DFT results

rev-vdW-DF2 gives ordered Hf0.2Ti0.8S2 (space group P-3m1) ((0001) in-plane biaxial strain of +3%) a volume of 20.4 Å³/atom. r²SCAN gives Cu2ZnTiS2Se2 (space group Aem2) a volume of 20.5 Å³/atom.